r2SCAN meta-GGA run on Ba₂Au₆SnSb (#12) finished: EFG tensor eigenvalue Vzz for Sb = 23.1 ×10²¹ V/m², EFG asymmetry parameter η at the Sb site = 0.60, magnitude of CQ(Sb) = 303 MHz, highest Sb NQR frequency = 85.7 MHz